DFT (LDA) predicts that Ti3Fe6In2Ga (Immm, no. 71) (remark: doubtful: it includes the strain energy of another functional's geometry) has a mixing energy relative to TiFe2In and TiFe2Ga in the Fm-3m structure of 7.695 meV atom⁻¹.